First-principles data

compound; symmetry; case; theory; remark; ionisation energy [eV]
trigonal LaAuZnAs₂(11-20) slab; P3m1, #156; thickness t = 6.5 Å; r2SCAN+SOC; -; 4.2
orthorhombic tellurium(IV) oxide(1 0 0) slab; Fdd2, #43; thickness t = 9.7 Å; DFT-r2SCAN; -; 6.6
tetragonal Fe₂HfF₈(1 1 0) slab; I-42m, #121; thickness t = 3.5 Å; HISS; doubtful: the run may have ended in a false, metastable or unconverged electronic or spin state; 8.7
cubic BaMgGe(1 1 0) slab; P2₁3, #198; thickness t = 5.1 Å; DFT-HSE06; -; 2.7
orthorhombic Zn₂NI(1 0 0) slab; Pnma, #62; thickness t = 9.5 Å; HISS; -; 6.8
monoclinic Pb₃Zn₂S₂Te₃(0 1 0) slab; Cm, #8; thickness t = 6.1 Å; DFT-PBEsol; -; 4.9
AgHS; Ama2; (110) surface, 4.3 Å film; DFT-r2SCAN; -; 5.4
HgGeSe; P3m1; (11-20) surface, 3.9 Å film; DFT-HSE06; doubtful: this k-mesh is coarse for a metal; 5.2
monoclinic elemental silicon(1 1 0) slab; C2/m, #12; H-passivated thin film, t = 10.8 Å; DFT-r2SCAN; -; 5.5
monoclinic AgCdAlTe₃(0 1 0) slab; Cm, #8; thickness t = 6.6 Å; DFT-r2SCAN; -; 5.4
monoclinic SbSeCl; C2/m, #12; 2D sheet, layer number N = 1; HSE06+D3; -; 6.5
rhombohedral potassium azide(11-20) slab; R-3m, #166; thickness t = 6.2 Å; DFT-HSE06; -; 5.4
Ba2CaMoO6; C2/m; (010) surface, 5.9 Å film; DFT-HSE06; -; 5.7
monoclinic SnPtO₄; C2/m, #12; 2D sheet, layer number N = 1; DFT (LDA); -; 7.8
CdHgZn3Te5; Cm; (010) surface, 8.8 Å film; DFT-PBEsol; -; 5.1
Ag2Au2AsF; Fdd2; (010) surface, 7.1 Å film; SCAN; -; 5.8
IrSnSe; P21/c; (100) surface, 11.8 Å film; N12-SX; -; 4.2
monoclinic Mg₂HfO₄(1 0 0) slab; C2/m, #12; thickness t = 5.3 Å; rev-vdW-DF2; -; 6.3
AcAt3; -; (0001) film, about 12 Å thick, with I for the outermost At; optB86b-vdW; -; 5.6
orthorhombic Ga₅N₂P₃(1 0 0) slab; Imm2, #44; thickness t = 3.6 Å; DFT (LDA); -; 5.9
orthorhombic Bi₃InTe₆(1 1 0) slab; Cmc2₁, #36; thickness t = 9.6 Å; PBEsol+D3(BJ); -; 5.4
Sn3SeTe2; P-3m1; (11-20) surface, 4.4 Å film; DFT-PBEsol; -; 4.7
WMoSe₂Te₂; -; neutral vacancy on the Te sublattice (V_Te) in a sheet, 36 atoms per supercell; DFT-HSE06; doubtful; 5.4
tetragonal Ga₂SiSe(1 1 0) slab; I-42d, #122; thickness t = 8.0 Å; r2SCAN+rVV10; -; 5.2
trigonal RbGeO₆I(11-20) slab; P312, #149; thickness t = 5.1 Å; MGGAC; -; 6.3
AuCoF6; P-1; sheet, 1 layer; r2SCAN+rVV10; -; 8.7
rhombohedral GaAl₄N₂As₃(11-20) slab; R3m, #160; thickness t = 5.5 Å; HISS; doubtful: the cells may differ in a second way, such as a distortion that only some of them made, so their differences needn't come from the stated change; 5.8
ScTeI; -; 2D sheet; DFT-r2SCAN; -; 5.5
orthorhombic Cd₄ZnSe₂Te₃(0 1 0) slab; Imm2, #44; thickness t = 6.6 Å; sX-LDA; -; 5.8
Hf2ZrS3Se3; P31m; sheet, 2 layers; optB86b-vdW; -; 6.0
monoclinic Ag₂Ga₂SSe₃(1 0 0) slab; C2, #5; thickness t = 5.4 Å; DFT-HSE06; -; 6.6
monoclinic AgZnGaSe₃(0 1 0) slab; Cm, #8; thickness t = 4.0 Å; DFT-r2SCAN; -; 5.8